We ran DFT-r2SCAN on the (010) surface of YNiAl4 in Cmcm (ending in half a plane of Al over Al) and found that its surface energy is 1.4 J/m².